Calculated properties

formula & symmetry & system & measured & functional & remark & result \\
\hline
BaMgY2O5(100) slab & Immm, #71 & 7.5 Å film & - & LDA & doubtful: it includes the strain energy of another functional's geometry & surface energy σ 1.35 J/m² \\
NiCu2Al2 & R3m, #160 & - & - & HSE12s & - & electronic density of states near the Fermi level (within about 0.4 eV) 0.307 states/eV per atom \\
InSbSeTe2 & - & two-dimensional crystal & - & EV93 & doubtful & electron affinity (EA) 4.27 eV \\
RuSeTe(001) slab & P213, #198 & 9.2 Å film & - & PBEsol & - & electron affinity (EA) 4.46 eV \\
Ta5Mo4(110) slab & I4/mmm, #139 & 13.6 Å film & - & LDA & - & WF 4.51 eV \\
cubic double perovskite Cs2KInCl6(110) slab & - & 15.4 Å film & - & HSE06 & - & ionisation energy 7.50 eV \\
MoCo3Si5 & P3m1 & (11-20) surface, 5.7 Å film & - & r2SCAN+rVV10 & - & WF 4.86 eV \\
TiRh2Al3 & - & thin (110)-oriented layer, about 8 Å thick (on the ordered crystal's own axes), with Co for the outermost Al & - & r2SCAN & doubtful & WF 4.41 eV \\
LiYbW2O8 & P2/c, #13 & neutral V(W), 48-atom cell & - & r2SCAN & - & electronic density of states near the Fermi level (within about 0.4 eV) 0.105 states/eV per atom \\
Mg2Rh5NiB2 & P4/mbm, #127 & neutral V(Mg), 40-atom cell & - & HSE06 & - & electronic density of states near the Fermi level (within about 0.4 eV) 0.292 states/eV per atom; spin polarization around the Fermi energy -10.72 % \\
AuCu2GeTe4 & I-42m, #121 & - & - & r2SCAN+SOC & - & electronic density of states near the Fermi level (within about 0.4 eV) 0.406 states/eV per atom \\
Sc3RhCu2 & P-3m1, #164 & - & - & SevenNet-l3i5 (machine-learned potential) & - & bulk modulus B 107 GPa \\
SrCo3Ge2 & P6/mmm, #191 & Ir(Co), 1 in 18 & - & r2SCAN & - & a-axis lattice constant 5.484 angstrom; c lattice constant 3.542 angstrom; mean dopant-site bond length (CN = 4) 2.468 angstrom; change in cell volume per atom 0.943 % \\
Ta5S8 & - & Mo substituting for Ta (site 1 of 3) in a sheet, 1 in 10 & - & vdW-DF-cx & doubtful: it includes the strain energy of another functional's geometry & substitution energy E_sub 0.55 eV \\
PbRuTeO6 & P312, #149 & - & - & HSE06 & - & magnetization M 0.22 μ_B/atom \\
MgTaRh2(100) slab & I4/mmm, #139 & 6.3 Å film & - & rev-vdW-DF2 & - & electronic density of states near the Fermi level (within about 0.2 eV) 0.940 states/eV per atom \\
Cu3Au-type PtNi3 & - & - & - & HSE12s & - & electronic density of states near the Fermi level (within about 0.4 eV) 0.301 states/eV per atom; spin polarization around the Fermi energy -28.15 %; maximum spin magnetic moment on a single atom 1.047 μ_B \\
Mg2CuAl(110) slab & P4mm, #99 & 6.4 Å film & - & OFR2 & - & WF 3.92 eV \\
CaAg2GeF8 & Cmmm, #65 & neutral Ge(i), 24-atom cell & - & DD-RSH-CAM & doubtful & calculated widest DOS gap near the Fermi level EF 3.653 eV \\
Fe5Co7 & P3m1, #156 & Ir(Co) (site 7 of 7), 14.3% Ir & - & PBEsol & doubtful & electronic density of states near the Fermi level (within about 0.4 eV) 1.361 states/eV per atom; spin polarization around the Fermi energy -13.48 %; total magnetization of the cell 15.07 μ_B; maximum spin magnetic moment on a single atom 2.408 μ_B \\
hexagonal niobium diboride & - & Ga(Nb), 12.5% Ga & - & rev-vdW-DF2 & - & electronic density of states near the Fermi level (within about 0.4 eV) 0.386 states/eV per atom \\
MnCo2CuN & P2/m, #10 & - & - & r2SCAN & - & electronic density of states near the Fermi level (within about 0.4 eV) 0.553 states/eV per atom; spin polarization around the Fermi energy -54.62 %; maximum spin magnetic moment on a single atom 3.250 μ_B \\
In5Ga2PSb6 & Cm & - & - & r2SCAN & - & a-axis lattice constant 7.771 angstrom; unit-cell edge length b 4.487 angstrom; c lattice constant 25.83 angstrom \\
NiSi (nickel monosilicide) & Pmmn, #59 & (100) face, 4.4 Å film & NiSi (Pnma): work function = 4.84 eV (approximate value) & LDA & doubtful & WF 4.71 eV \\
CdIn2SnP4 & I-42m, #121 & - & - & PBEsol+D3(BJ) & - & atomic volume 24.4 A^3/atom \\
AuIn2 & P31m & Pt substituting for Au (site 1 of 2), 1 in 9 & - & optB88-vdW & - & electronic density of states near the Fermi level (within about 0.4 eV) 0.411 states/eV per atom \\
Ge2Si(100) slab & C2, #5 & 8.3 Å film, hydrogen-capped & - & SG4 & - & ionisation energy 4.91 eV \\
NbRh & P4/mmm, #123 & Pd(Rh), 12.5% Pd & - & HSE06 & - & electronic density of states near the Fermi level (within about 0.4 eV) 0.670 states/eV per atom \\
TlAlPo2 & I4/mcm & (100) surface, 8.6 Å film & - & HSE06 & - & surface energy σ 0.12 J/m² \\
CeSi2 (cerium disilicide) & I41/amd, #141 & Ge(Si), 1 in 20 & - & MS-B86bl & doubtful: it includes the strain energy of another functional's geometry & substitution energy E_sub 0.08 eV \\
ScAg2InO4 & P-3m1 & - & - & TM & - & calculated Eg (direct) 1.639 eV \\
Ca2Pd2Au3 & C2/m & (100) surface, 13.4 Å film & - & PBEsol & - & surface energy σ 0.98 J/m² \\